Computed values

crystal	space group	system	theory	formation enthalpy [eV]
B₂BaMnO₅	P2₁/c	neutral vacancy on the O sublattice (V_O), μ_O at the O-rich limit	DFT-r2SCAN	5.8